First-principles data

r²SCAN+D3(BJ) gives C2H6Hg2O6Te2 (C2/c) (at 6 GPa) a hole effective mass m_h* harmonically averaged over directions of 1.219 m_0.

BEEF-vdW predicts that Zr5W4 (I4/mmm) (with the lattice vectors of Nb5W4) has an average DOS within approximately ±0.2 eV of the Fermi level of 1.228 states/eV per atom.

rVV10 predicts that C5H5FIN (P21/m) (at a pressure of 4.5 GPa) (remark: doubtful) has a hole effective mass m_h* harmonically averaged over directions of 1.388 m_0.

DFT-LDA gives Ga2Bi2Se5 (P-3m1) (remark: doubtful: it includes the strain energy of another functional's geometry) a ΔE_f of -0.35 eV/atom.